Calculated properties

When CaYO(BO3) (Pnma) is calculated with r²SCAN, the average volume per atom is 12.8 Å^3/atom.